formula, symmetry, case, method, isotropic ¹³C hyperfine coupling a [MHz], axial ¹³C hyperfine coupling b (A∥ = a + 2b) [MHz], net spin on the atom (in its Voronoi cell) [electrons], net s spin on the atom (in its PAW sphere) [electrons], net p spin on the atom (in its PAW sphere) [electrons]
4H-SiC, P63mc, "Zn on Si's site, 4H polytype, charge +1, spin 3/2, on the hexagonal site of Si, about C3v symmetry, nucleus: C with 4 Si at 1.88 to 1.89 Å, 2.95 Å from the atom with the most spin, mean of 6 alike", HSE, 3.01, 2.23, 0.061, 0.002, 0.038